## m-hafnium dioxide, H_i–Ba_Hf complex, charge 0, spin 1/2, about C1 symmetry, nucleus: Hf with 8 O at 2.04 to 2.88 Å, 2.15 Å from the atom with the most spin
PBEsol on HSE06 geometries results
remark: this charge is never the stable one; the isotropic part lacks core polarization
isotropic ¹⁷⁷Hf hyperfine coupling a: -8.82 MHz
axial ¹⁷⁷Hf hyperfine coupling b (A∥ = a + 2b): -0.42 MHz

## BiSbTe3 (P2/m), As_Bi center, an ordered alloy, with the pure elements as reservoirs
rev-vdW-DF2 with HSE06 band edges results
remark: an unsure finite-size correction; not checked against measurements
formation energy with Fermi level in mid gap: 0.56 eV
most stable charge with Fermi level in mid gap: 0.00 e

## HfO2:La (Pca2₁, 6.25% cation-site substitution, 1.56% of O sites vacant for charge balance), (001) film at -2% biaxial strain, one quasi-random Hf30La2O63 cell, uniform polarization reversal through the tetragonal structure
DFT (PBEsol) results
remark: the same calculation in r2SCAN+rVV10 missed its lab check; the tetragonal structure is distorted; real films switch at far lower fields
intrinsic coercive field from the path's steepest slope (forward): 20.8 MV/cm
intrinsic coercive field from the path's steepest slope (backward): 9.3 MV/cm

## HfZrO4 (Pc), Sr on Hf's site next to Ta on Hf's site, an ordered alloy, in its lowest form at each charge
HSE06 hybrid DFT results
remark: the supercell may bias an open shell's anisotropy; not checked against measurements
change in formation energy at a hydrostatic volume change of -1.5% (charge -2, Fermi level at the valence band top): 274 meV
change in formation energy at a hydrostatic volume change of +1.5% (charge -2, Fermi level at the valence band top): -260 meV
change in formation energy at -2% biaxial strain in the (001) plane (charge -2, Fermi level at the valence band top): 403 meV
change in formation energy at +2% biaxial strain in the (001) plane (charge -2, Fermi level at the valence band top): -420 meV
change in formation energy at -1% strain under uniaxial stress along [100] (charge -2, Fermi level at the valence band top): 13 meV
change in formation energy at +1% strain under uniaxial stress along [100] (charge -2, Fermi level at the valence band top): -18 meV

## IrSi (Pnma), Mg on Ir's site
r2SCAN meta-GGA results
remark: not checked against measurements
solution energy (against bulk Mg and bulk Ir): 0.70 eV

## bond scission in Mo(NH)(CO)4* to give Mo(NH)(CO)3* and CO* on a β-Mo2N(001) slab terminated by Mo and N atoms
rev-vdW-DF2 results
remark: this method missed its lab check; an earlier saddle may be higher
activation barrier from the adsorbed reactant: 0.10 eV

## ferroelectric LiTaO3 (R3c), interstitial Pd
HSE06 hybrid DFT results
remark: a lower state may be missing; less sure for a partly filled d or f shell; a charge may not be stable; the host's gap is unsure; the guest may have taken a host atom's site; this method missed its lab check
transition level above valence band (+4/+3): 2.29 eV
transition level below conduction band (+4/+3): 3.14 eV
transition level above valence band (+3/+2): 2.32 eV
transition level below conduction band (+3/+2): 3.11 eV

## Fd-3m diamond containing 5.5×10²¹ cm⁻³ of substitutional N (3.12% of all C sites), periodic array of neutral dopants, at the undoped r2SCAN lattice, site symmetry 3m, no spin-orbit coupling
LAK on r²SCAN geometries results
remark: not checked against measurements
calculated mean energy of the majority-spin N p level in the gap (above the valence band edge): 2.47 eV
calculated bottom of the majority-spin N p level in the gap (above the valence band edge): 2.17 eV
calculated top of the majority-spin N p level in the gap (above the valence band edge): 2.79 eV
filling of the majority-spin N p level in the gap: 100 %
share on N of the majority-spin N p level in the gap: 28 %

## silanol-terminated SiO2(101) in the α-cristobalite structure, α_OH = 4.9 OH/nm² (single silanols only), reaction O-Mn(C5H5)* + H2O → O-Mn(OH)* + CpH (co-reactant's ligand exchange; following O-H* + MnCp2 → O-Mn(C5H5)* + CpH; the grafted Mn is bonded to one O and one OH of the surface), 1.63 nm² cell
r²SCAN+rVV10 results
remark: the reference surface isn't in its lowest form; the reference surface relaxed to a lower form
zero-point correction to the activation barrier (from the adsorbed state): -0.16 eV
zero-point correction to the transition-state energy (relative to the separated reactants): -0.03 eV
zero-point correction to the adsorption energy before reaction: 0.12 eV
zero-point correction to the reaction energy (from the separated reactants to the separated products): 0.03 eV

## gas-phase dissociation Se(NEt2)(OH)⁺ → Se(NEt2)⁺ + OH
ωB97M-V//ωB97X-D3(BJ) results
remark: not checked against measurements; the ion is at best metastable
dissociation energy at 0 K: 2.50 eV

## trisilicon tetranitride, struck N lattice atom, β-Si3N4 structure, on a threefold axis, bonded to 3 Si, 182-atom cell at 0 K, kicked along [-0.73 0.22 0.51 1], 40° from pointing at a bonded neighbour, on a line that passes 0.4 Å from the Si atom 4.3 Å ahead, one trajectory after a recoil of 15.7 eV
r²SCAN molecular dynamics results
remark: may depend on what counts as a vacant site
number of vacant N sites left: 0.00
number of vacant Si sites left: 0.00

## gaseous Ni(CH2CHCH2)(CH3C(O)O)
ωB97X-D3(BJ) results
dipole moment: 1.01 D

## sapphire (aluminium oxide), Y_Al–F_O complex, charge +1, atom: O with 3 Al at 1.84 to 1.94 Å and 1 Y at 2.28 Å, 2.3 Å from the defect
PBEsol ΔSCF on r²SCAN geometries results
remark: such values missed their lab check
core-level O 1s binding-energy shift (relative to the perfect crystal): 0.17 eV

## CH3* on Si-terminated RhSi(011) (MnP prototype, b < a < c) at a preadsorbed F coverage of 10.1 nm⁻², 1.58 nm² cell
rev-vdW-DF2 results
remark: the surface itself rearranges; the layer rearranges into a higher form than its reference, and a lower one may exist; an adsorbed state may be short-lived; the layer has a lower arrangement that the search missed; may include a further rebuilding of the surface
shortest bond from adsorbate C to surface Si: 1.88 Å
C-H bond length within the adsorbate: 1.10 Å

## Ta4N5 (I4/m), H_i center, another low site, H next to 1 N, 1.22 Å from the nearest ideal N site
r²SCAN+rVV10 on rescaled r²SCAN geometries results
remark: not checked against measurements
relative energy (above r2SCAN's most stable site, which has H next to 1 N; without zero-point energy): 0.00 eV

## clean AlN (10-10), reaction N2H4(g) → NH2* + NH2* (dissociative adsorption; NH2 goes to the Al atom and NH2 to the N atom) at two bonded surface atoms (bare Al and bare N), 1.23 nm² cell
r²SCAN+rVV10 results
remark: this method missed its lab check on barriers; a lower path may exist; a spin crossing wasn't calculated; one fragment hasn't reached its own site
activation barrier (from the adsorbed state): 1.32 eV
transition-state energy (relative to the separated reactants): -1.38 eV

## elemental silicon, O_i–Au_Si complex, in its lowest form at each charge
HSE06 hybrid DFT results
relaxation volume (charge +1, Fermi level at the valence band top): 13.5 Å³
relaxation volume (charge +1, Fermi level at the conduction band bottom): 10.7 Å³
slope of the formation energy with tensile biaxial strain in the (001) plane (charge +1, Fermi level at the valence band top, minimum over orientations): -186 meV/%
slope of the formation energy with tensile biaxial strain in the (001) plane (charge +1, Fermi level at the valence band top, maximum over orientations): 59 meV/%
slope of the formation energy with tensile strain under uniaxial stress along [110] (charge +1, Fermi level at the valence band top, minimum over orientations): -151 meV/%
slope of the formation energy with tensile strain under uniaxial stress along [110] (charge +1, Fermi level at the valence band top, maximum over orientations): 72 meV/%

## zinc-blende CdTe (F-43m), Ag on Cd's site, charge -1, atom: Te with 1 Ag at 2.79 Å and 3 Cd at 2.80 Å, 2.8 Å from the defect
HSE06 ΔSCF on r²SCAN geometries results
remark: such values missed their lab check, which had only other elements
core-level Te 3d binding-energy shift (relative to the perfect crystal): -0.51 eV

## wurtzite GaN (P63mc), Li on Ga's site next to Mn on Ga's site, charge 0, spin 1, about Cs symmetry, nucleus: Li with 4 N at 1.98 to 2.27 Å, part of the defect, 3.24 Å from the atom with the most spin
r²SCAN on HSE06 geometries results
isotropic ⁷Li hyperfine coupling a: 0.46 MHz
axial ⁷Li hyperfine coupling b (A∥ = a + 2b): 0.88 MHz
quadrupole coupling eQVzz/h of ⁷Li: -0.27 MHz
net spin on the atom (in its Voronoi cell): 0.003 electrons

## ZB Al0.75Sc0.25N containing 8.33% calcium and 8.33% zirconium (cation basis), stress-free, one quasi-random Al28Sc12Zr4Ca4N48 cell
DFT-LDA results
remark: not checked against measurements
energy relative to the wurtzite phase: 123.3 meV per formula unit

## reaction Al(hfac)(CH3)* → Al(CH3)* + hfac* on Al/Cu-terminated θ-CuAl2(101), hfac: hexafluoroacetylacetonate
RPBE//rev-vdW-DF2 results
remark: the saddle has no imaginary mode on a rigid slab
activation barrier from the adsorbed reactant: 1.26 eV

## Ga2O3 (amorphous), O atom (bonded to 3 Ga; 2.74 Å from the defect) at interstitial H (charge -1; as a hydroxyl; nearest metals Ga at 2.4 Å, Ga at 2.6 Å, Ga at 3.0 Å, Ga at 3.4 Å and Ga at 3.4 Å)
HSE06 on r²SCAN geometries results
remark: such values missed their lab check; a learned potential made the glass; metals trap two of the electrons; includes a lasting rearrangement of the glass
quadrupole coupling C_Q of ¹⁷O: 5.84 MHz

## cubic diamond (carbon), substitutional vanadium, charge 0, spin 1/2, about D2d symmetry, nucleus: C with 4 C at 1.53 to 1.55 Å, 3.92 Å from the atom with the most spin, mean of 4 alike
HSE06 hybrid DFT results
principal ¹³C hyperfine value (smallest in size): -0.89 MHz
principal ¹³C hyperfine value (middle in size): -1.32 MHz
principal ¹³C hyperfine value (largest in size): -1.47 MHz
core-polarization part of the isotropic ¹³C hyperfine coupling: 0.18 MHz

## one adsorbed Si atom on an Zn(0001) substrate
r²SCAN+rVV10 results
remark: not checked against measurements
adsorption energy from the free atom (negative if bound): -3.195 eV